r2SCAN+rVV10 gives one Nb adatom at the A step of Co(0001), the step with a square microfacet (remark: this method missed its lab check on barriers) a terrace migration energy for hopping, upper terrace of 0.212 eV, an edge-diffusion activation barrier at the lower step edge (hop mechanism) of 0.212 eV, a descent saddle-point energy for the hop mechanism, relative to the upper-edge adsorption site of 0.964 eV, an E$_{ES}$ (hopping), descent saddle relative to terrace saddle of 1.174 eV, an E$_{ex}$ for descent of the step (from the upper edge) of 0.255 eV and a step-edge (Ehrlich–Schwoebel) barrier for interlayer exchange, descent saddle minus terrace saddle of 0.464 eV. LAK ΔSCF on r2SCAN geometries gives a Ga atom (neighbours O at 1.84, 1.90 and 1.90 Å; H at 1.59 Å; nearest metal Ga at 2.95 Å; 1.59 Å from the defect) at an O vacancy holding one H (charge +1; as H on metal; the missing O was bonded to 1 Ga and 3 Zn; nearest metals Ga at 1.9 Å, Zn at 2.1 Å, Zn at 2.7 Å, Ga at 2.8 Å and Zn at 3.1 Å) in non-crystalline Ga-Zn oxide of metal composition Ga:Zn = 1:1 (remark: not checked against measurements; a learned potential made the glass; without the cell's charged background, about 0.2 eV higher per unit of positive charge) a Ga 2p XPS binding energy shift vs. the mean over Ga atoms in the defect-free film of 0.56 eV. rev-vdW-DF2 gives solid Nb(C5H15N2Si)2(NtBu)(NMe2) (C5H15N2Si has SMILES CN(C)[N-][Si](C)(C)C) (molecular crystal, space group P21/c, 4 formula units per primitive cell, hypothetical packing copied from the Ta analogue) (remark: this method missed its lab check on differences between like compounds; this functional's sublimation energies depend on the pseudopotentials) a vibrationless sublimation energy Δ$_{sub}$E at 0 K of 127.4 kJ mol⁻¹, an estimated sublimation enthalpy ΔH$_{sub}$ at 298 K (static ΔE$_{sub}$ − 2RT) of 122.5 kJ mol⁻¹, a negative of the intermolecular contribution to the lattice energy (−U$_{inter}$) of 132.2 kJ mol⁻¹ and a negative of the monomer deformation energy in the crystal (−E$_{def}$) of -4.8 kJ mol⁻¹. DD-r2SCAN gives hydrogen at an interstitial site in fluorite CaF$_2$ (net magnetization 0 μB (q = +1), 1 μB (q = 0)) (remark: one charge is never the lowest (negative U); one vibration describes it poorly; such values missed their lab check) a dimensionless Huang–Rhys coupling constant S for the defect relaxing in charge state +1 from its charge 0 geometry of 92, a 1D effective phonon energy ħΩ, charge +1, +1/0 CCD of 74 meV and a 1D effective phonon energy ħΩ, charge 0, +1/0 CCD of 43 meV. PBE0-D3(BJ)/SMD//B3LYP-D4 predicts that the aqueous cleavage of the Si-N bond of SiF3-N(CH3)SiH3 (a cluster model of SiCN) by acid hydrolysis with H3O⁺ (3 further explicit waters, etchant at 1 mol/L, associative path) (remark: this method missed its lab check; no saddle was found, so a constrained structure stands in for it) has a Gibbs free energy of the first transition state (Si-O bond formation) relative to the separated reactants at 25 °C of 60.2 kJ mol⁻¹ and a Gibbs free energy of the fourth transition state (Si-N bond cleavage) relative to the separated reactants at 25 °C of 23.5 kJ mol⁻¹. r2SCAN on r2SCAN+rVV10 geometries predicts that the adsorbed product of the step OH* + CF3COOH → O2CCF3* + H2O on hydroxylated bixbyite Y$_2$O$_3$(111) surface with 3.1 bridging OH groups per nm² (surface coverage 0.52 nm⁻²) (remark: the product may have lower forms) has a vacuum level with the adsorbate relative to that of the adsorbate-free surface of 0.32 eV. HSE06 on r2SCAN geometries predicts that an O atom (bonded to 1 In, 1 Ga and 1 Zn at 1.81 to 2.02 Å) in a-InGaZnO (In:Ga:Zn = 1:1:2) (melt-quench model no. 8, without defects) (remark: such values missed their lab check; a learned potential made the glass) has a C_Q(¹⁷O) of 5.56 MHz. DD-r2SCAN predicts that a defect pair of a single vacancy and hydrogen at an interstitial site in diamond-cubic Ge in No. 227 (most stable geometry for each charge state) (remark: the spin is unsure) has a (0/-) thermodynamic transition level above the valence band edge of 0.13 eV, a pressure coefficient of ε(0/-1) − E$_V$ of 0 meV/GPa and a linear pressure coefficient of E$_{CBM}$ − ε(0/-1) of 48 meV/GPa. r2SCAN + Landauer transport gives H at the Σ11 (332)[1-10] STGB in fcc Cu (interstitial solute, areal density 3.34 nm⁻²) (remark: this method missed its lab check on pure metals' clean boundaries; may not be converged) an added area-specific resistance vs. the undoped boundary of 0.077 fΩ m², a resistance-area product of 0.259 fΩ m², a R̄ of 22.5 % and an areal Landauer conductance of 0.8697 ×10¹⁵ S/m². HSE06 predicts that a Si vacancy near the SiO$_2$/relaxed Si$_{0.25}$Ge$_{0.75}$(001) interface (interface 1, 2.4 Å into the Si$_{0.25}$Ge$_{0.75}$ layer, first shell 2 Ge + 2 Si, E$_F$ at the VBM (Si$_{0.25}$Ge$_{0.75}$), μ_Si from elemental Si) (remark: one site in one model; the defect moves or rebonds away from this site; its rebonding leaves an atom further out short of a bond; not converged with the cell's size; not checked against measurements) has an E$_{form}$(q = -3) of 4.62 eV and an E$_{form}$(q = -4) of 5.52 eV. HISS gives C on Hf's site near the interface of monoclinic HfO2(001) on amorphous SiO2 (m-HfO$_2$, 0.4 Å from interface 2, 7×O coordination) (remark: one site in one model; includes a wider rearrangement of the stack; the same calculation in HSE06 missed its lab check) an effective correlation energy U for defect charge q = 0 of 4.63 eV. CCSD(T)//ωB97X-D3(BJ) gives the protolytic elimination of HCl from Sn(CH$_3$O)Cl$_3$ + CH$_3$OH to form Sn(CH$_3$O)$_2$Cl$_2$ in the gas phase (remark: the same calculation in ωB97M-V missed its lab check on activation energies; the saddle lies below the separated products; its basis overbinds saddles with such heavy atoms, so the barrier is probably too low) an enthalpy of activation at 298 K (singlet pathway, from separated reactants) of 38.0 kJ mol⁻¹. DD-PBE0 on HSE06 geometries predicts that a defect pair of silicon-site zirconium and fluorine at an interstitial site in α-quartz SiO$_2$ (q = 0, S = 1/2, approximately C1 symmetry) has a spin population summed over all F atoms of 0.18 electrons, a spin population summed over all O atoms of 0.84 electrons, a spin population summed over all Si atoms of -0.01 electrons and a spin population summed over all Zr atoms of -0.01 electrons. r2SCAN+rVV10 gives an unsupported (100)-oriented slab of 6 cation layers from the P42/mnm body-centred tetragonal polymorph of ZnO (5.5 × 5.5 × 3.3 Å cell setting, 2×1 lateral supercell, uptake of 2 HF per 36 Å² of each surface) (remark: not checked against measurements) an avg. bond length (cation layer no. 1 from the surface, top/bottom avg.) of 1.955 Å, an avg. bond length (cation layer no. 2 from the surface, top/bottom avg.) of 1.967 Å and an avg. bond length (cation layer no. 3 from the surface, top/bottom avg.) of 1.966 Å. r2SCAN ΔSCF predicts that a random atom in amorphous In-Ga-Zn oxide (In:Ga:Zn = 3:1:1) (defect-free) (remark: not checked against measurements; a learned potential made the glass) has an average O 1s chemical shift from the mean oxygen binding energy in the defect-free film (64 sites) of -0.01 eV, a lowest O 1s core-level shift among 64 sites, relative to the mean O 1s binding energy of the defect-free film of -0.74 eV, an O 1s core-level binding energy shift relative to the O average in the defect-free film (maximum over 64 sites) of 0.94 eV, a site-to-site variation (1σ) in the O 1s core-level shift across 64 sites of 0.39 eV, a mean O 1s binding-energy shift of the 15 sites coordinated by 2 In and 1 Ga, referenced to the mean for O in the defect-free film of 0.00 eV and an avg. ΔBE(O 1s) (7 sites bonded to 2 In + 1 Ga + 1 Zn, vs. mean O BE of the defect-free film) of 0.20 eV. LAK ΔSCF on r2SCAN geometries gives a-InGaZnO (In:Ga:Zn = 1:4:1) (melt-quench model no. 8, without defects) (remark: such values missed their lab check; a learned potential made the glass) a shift in the average binding-energy separation (O 1s minus In 3d) with respect to crystalline In$_2$O$_3$ of 0.27 eV, a Δ(ΔBE) vs. crystalline β-Ga$_2$O$_3$ (mean O 1s BE minus mean Ga 2p BE) of -0.18 eV and a shift in the average binding-energy separation (O 1s minus Zn 2p) with respect to crystalline ZnO of -0.11 eV.